When molybdenum at the symmetric [-111] tilt boundary Σ7 (321) of fcc iridium (1.21 solute atoms/nm²) is calculated with RPBE (remark: the same calculation in r2SCAN missed its lab check; the solute's site lies off the boundary plane), the ΔE_seg of the lowest-energy segregation site vs. the most stable bulk Ir site (negative = favourable) is -0.01 eV.